Computed values

We ran transition-state theory on optB88-vdW//r²SCAN+rVV10 (no better than guessing on published processes) on the initial uptake of tetrakis(tert-butoxo)hafnium after the inhibitor 3-hexyne (100 Pa; a layer with a one-molecule gap in each cell wherever it stays) on clean Cu(111) vs. amorphous HfO2 with 6.7 OH/nm² (precursor at 10 Pa) (remark: r2SCAN+rVV10 missed its lab check on sticking probabilities; first steps on ideal surfaces, not a film's selectivity; one patch of a glass that a learned potential made; this approach missed its lab check on selectivity; uptake on Cu(111) is rough) and found that its log10 of the Cu(111)/HfO2 uptake rate ratio at 150 °C is -0.5.